First-principles data

pristine Mo(110), surface Mo atom (bonded to H and 10 Mo, and to 2 C of the adsorbate; 0.1 Å above the adsorbate-free surface's top heavy atom) beside reacted AlEt3 (split into C4H10Al (on Mo) and C2H5 (on Mo)), adsorbed at an areal density of 0.89/nm² by r²SCAN ΔSCF on r²SCAN+rVV10 geometries (remark: its lab check passed, but had no case like this; other products may be lower) → binding energy E$_b$ of the molybdenum 3d5/2 level with respect to the Fermi energy after calibration to one experimental line 227.87 eV, Mo 3d5/2 binding energy shift relative to the substrate peak -0.03 eV, Mo 3d5/2 core-level shift excluding final-state screening, relative to the same line of the substrate 0.11 eV, final-state contribution to the Mo 3d5/2 core-level shift relative to the substrate peak -0.14 eV
(111) face of TiN with a full O adlayer, one-third H-capped, occupying the positions of the missing next N layer, Mo atom (bonded to O and 4 Cl) of intact adsorbed MoOCl4, adsorbed at an areal density of 1.08/nm² by RPBE ΔSCF on r²SCAN+rVV10 geometries (remark: its lab check passed, but had no case like this; an idealized termination; its calibration, in a metal, may not carry over; a bond of the surface opens; about the mean of a spin-split line; less sure for a transition metal in a compound) → binding energy E$_b$ of the molybdenum 3d5/2 level with respect to the Fermi energy after calibration to one experimental line 228.92 eV
bare Ir(111), Mo atom (bonded to 6 F, and to Ir of the surface) of intact adsorbed MoF6, coverage 0.98 per nm² by PBEsol ΔSCF on r²SCAN+rVV10 geometries (remark: its lab check passed, but had no case like this; partly dissociated, with a bond stretched by over 18%; its calibration, in a metal, may not carry over; less sure for a transition metal in a compound) → binding energy E$_b$ of the molybdenum 3d5/2 level with respect to the Fermi energy after calibration to one experimental line 230.63 eV
pristine Ru(0001), Mo atom (in C12H10Mo; bonded to 10 C, and to 2 Ru of the surface) of reacted Mo(C6H6)2 (split into C12H10Mo (on Ru) and 2 × H (on Ru)), adsorbed at an areal density of 0.99/nm² by PBEsol ΔSCF on r²SCAN+rVV10 geometries (remark: its lab check passed, but had no case like this; its calibration, in a metal, may not carry over; other products may be lower; less sure for a transition metal in a compound) → binding energy E$_b$ of the molybdenum 3d5/2 level with respect to the Fermi energy after calibration to one experimental line 227.97 eV
gaseous dichlorodioxomolybdenum (MoO2Cl2), Mo atom (bonded to 2 O and 2 Cl), molecule in vacuo by r²SCAN ΔSCF on r²SCAN+rVV10 geometries (remark: its lab check passed, but lacked some of these elements; its calibration, in a metal, may not carry over; functionals disagree widely; less sure for a transition metal in a compound) → E$_B$(Mo 3d5/2) (E$_{vac}$ = 0, calibrated to one experimental line) 239.61 eV
Si(111) with a full monolayer of H, one bound to each top Si atom, Mo atom (in ClMoO2; bonded to 2 O and Cl, and to Si of the surface) of the adsorbed product of the step Si-H* + MoO2Cl2 → Si-MoO2Cl* + HCl, adsorbed at an areal density of 0.87/nm² by PBEsol ΔSCF on r²SCAN+rVV10 geometries (remark: its lab check passed, but had no case like this; its calibration, in a metal, may not carry over; the product may have lower forms; less sure, as electrons probably drifted into a level that the hole pulls down; less sure for a transition metal in a compound) → Mo 3d5/2 XPS peak position on a binding-energy scale zeroed at the adsorbate-free surface's vacuum level and calibrated with one measured line 235.17 eV
Mo(110)/amorphous Al$_2$O$_3$/Mo(110) with an excess of 6.2 O atoms nm⁻², Mo atom (bonded to 1 O at 2.21 Å, 8 Mo at 2.53 to 3.30 Å and 1 Al at 2.78 Å; 2.0 Å from the defect's centre; in the electrode's outer plane) at an O vacancy (1.2 Å outside the electrode's outer plane) in a stack by r²SCAN ΔSCF (remark: atoms' shifts narrowly missed their lab check; one small model of the interface; the stack has a lower, rebuilt form) → binding energy of the molybdenum 3d5/2 core level from the Fermi energy, calibrated using one experimental line 227.92 eV, Mo 3d XPS peak shift on the binding-energy scale, measured from the mean position inside the defect-free electrode -0.15 eV
Mo(110)/amorphous SiO$_2$/Mo(110) with an excess of 1.8 O atoms nm⁻², Mo atom (bonded to 14 Mo at 2.72 to 3.20 Å; 4.4 Å into the electrode from the electrode's outer plane) in a stack by r²SCAN ΔSCF (remark: atoms' shifts narrowly missed their lab check; one small model of the interface; the stack has a lower, rebuilt form) → binding energy of the molybdenum 3d5/2 core level from the Fermi energy, calibrated using one experimental line 228.07 eV, Mo 3d CLS vs. mean BE inside the electrode 0.00 eV